We ran DFT-r2SCAN on rock-salt BN (remark: doubtful: it includes the strain energy of another functional's geometry) and found that its total-energy difference E − E_P63/mmc is 1957 meV atom⁻¹.
When rhombohedral graphite (C) (R-3m starting geometry (form 2)) is calculated with CHGNet 0.3.0 (machine-learned potential) (remark: doubtful: it includes the strain energy of another functional's geometry), the total-energy difference E − E_P63/mmc is -1.35 meV atom⁻¹.
When InS (C2/m) is calculated with r²SCAN+rVV10 (remark: doubtful: it includes the strain energy of another functional's geometry), the total-energy difference E − E_P63/mmc is 0.74 meV atom⁻¹.
We ran SCAN on CuSe (Fm-3m) (remark: doubtful: it includes the strain energy of another functional's geometry) and found that its total-energy difference E − E_P63/mmc is 75.85 meV atom⁻¹.
We ran PET-OMAD-S (machine-learned potential) on WC-type MoN (P-6m2) and found that its total-energy difference E − E_P63/mmc is 81.03 meV atom⁻¹.
We ran LDA (VWN) on FeS (F-43m) (remark: doubtful: it includes the strain energy of another functional's geometry) and found that its total-energy difference E − E_P63/mmc is 33.14 meV atom⁻¹.
We ran DFT-r2SCAN on C15 MgZn2 (Fd-3m) (started as R32) (remark: doubtful) and found that its total-energy difference E − E_P63/mmc is 0.46 meV atom⁻¹.
We ran DFT-r2SCAN on CuBr-IV (remark: doubtful: it includes the strain energy of another functional's geometry) and found that its total-energy difference E − E_P63/mmc is -41.82 meV atom⁻¹.
We ran DFT-PBE on β-Sn (remark: doubtful: it includes the strain energy of another functional's geometry) and found that its total-energy difference E − E_P63/mmc is 15.74 meV atom⁻¹.
We ran revPBE on zinc-blende HfN (remark: doubtful: it includes the strain energy of another functional's geometry) and found that its total-energy difference E − E_P63/mmc is 204.8 meV atom⁻¹.
We ran revPBE on 3C-Ag (remark: doubtful: it includes the strain energy of another functional's geometry) and found that its total-energy difference E − E_P63/mmc is 1.76 meV atom⁻¹.